When an O atom (neighbours Ga at 1.82 Å (which has 4 O), Zn at 2.01 Å (4 O), Zn at 2.01 Å (4 O), Zn at 2.09 Å (4 O)) in amorphous InGaZnO4 of low density (5.24 g/cm³) (defect-free, quenched sample 4, 1 eV broadening, energy scale calibrated to ZnO's measured peak) is calculated with r2SCAN with half a core hole (remark: not checked against measurements; a learned potential made the glass), the cross-section at the top of the only O K-edge NEXAFS peak is 1.33 Mb.